Simulation summary

compound & space group & system & theory & remark & result \\
\hline
bare Mo(110) surface & - & C atom (bonded to H, O and 2 C; one of 4 alike) of intact adsorbed Hf(OiPr)4, surface coverage 0.65 nm⁻² & r2SCAN ΔSCF on r2SCAN+rVV10 geometries & not checked against measurements & core-level C 1s binding-energy shift (relative to C bonded to H, O and 2 C in gaseous Hf(OiPr)4, after adding the adsorbate-free surface's work function) -0.75 eV; initial-state part of the C 1s shift (relative to C bonded to H, O and 2 C in gaseous Hf(OiPr)4, after adding the adsorbate-free surface's work function) 1.49 eV; final-state (screening) part of the C 1s shift (relative to C bonded to H, O and 2 C in gaseous Hf(OiPr)4, after adding the adsorbate-free surface's work function) -2.24 eV \\
sapphire (Al$_2$O$_3$) & - & Zr$_\text{Al}$-H$_\text{i}$ pair, charge +1, spin 1/2, about C1 symmetry, nucleus: O with 4 Al at 1.88 to 2.00 Å and 1 H at 2.12 Å, 2.12 Å from the atom with the most spin & hybrid DFT (HSE06) & this charge is never the stable one & isotropic hyperfine parameter a for ¹⁷O -18.1 MHz; ¹⁷O anisotropic hfi parameter (A∥ − a)/2 -6.17 MHz; ¹⁷O quadrupolar coupling constant C$_Q$ 2.23 MHz; asymmetry parameter of the electric-field-gradient (EFG) tensor 0.49; Voronoi atomic spin population ρ 0.033 electrons; N$_s$↑ − N$_s$↓ in the atom's PAW sphere 0.002 electrons \\
WSi$_2$ (tungsten silicide) & I4/mmm & freestanding 4.09-nm-thick (110)-oriented thin film, 18-layer slab & PBEsol + non-self-consistent spin-orbit coupling on rescaled r2SCAN geometries & - & DOS at E$_F$ 0.209 states/(eV atom) \\
reaction Ni(EtCp)2(g) + 4 SiH2I2(g) → NiSi2(s) + 2 cyclo[C(CHCH3)CHCHCHCH](g) + 2 SiI4(g) + 5 H2(g) & - & - & RPBE//rev-vdW-DF2 & this method missed its lab check, putting depositions too far uphill & reaction energy without zero-point or thermal corrections 0.36 eV; reaction free energy at 200 °C with each gas at 1 bar -2.04 eV; reaction free energy at 300 °C with each gas at 1 bar -2.46 eV; reaction free energy at 400 °C with each gas at 1 bar -2.88 eV \\